Simulation summary

Sn4PbMgSe5S (Pm) was studied in PBEsol, where its average nearest-neighbor distance around Se (CN = 6) equals 2.964 Å and its average nearest-neighbor distance around S (CN = 6) equals 2.886 Å.
Hf4Te3Se (C2) was studied in r2SCAN, where its average nearest-neighbor distance around Se (CN = 6) equals 2.809 Å and its average nearest-neighbor distance around Te (CN = 6) equals 2.866 Å.
ScYNa2SeS3 (Pm) was studied in r2SCAN, where its average nearest-neighbor distance around Se (CN = 6) equals 2.849 Å and its average nearest-neighbor distance around S (CN = 6) equals 2.801 Å.
Within r2SCAN, SnThK2Se4 (P2/m) is found to have an average nearest-neighbor distance around Se (CN = 6) of 3.165 Å.
BiLaLi2Se4 (P2/m) was studied in r2SCAN, where its average nearest-neighbor distance around Se (CN = 6) equals 2.934 Å.
La6Sb3SeS2 (C2/m) was studied in r2SCAN, where its average nearest-neighbor distance around Se (CN = 6) equals 3.191 Å and its average nearest-neighbor distance around S (CN = 6) equals 3.127 Å.
Ca3Tl3SeS2Cl3 (Cm) was studied in r2SCAN+rVV10, where its average nearest-neighbor distance around Se (CN = 6) equals 2.977 Å and its average nearest-neighbor distance around S (CN = 6) equals 2.883 Å.
Within r2SCAN, ordered NaLaSe1.5S0.5 (Cm) is found to have an average nearest-neighbor distance around Se (CN = 6) of 3.045 Å and an average nearest-neighbor distance around S (CN = 6) of 2.996 Å.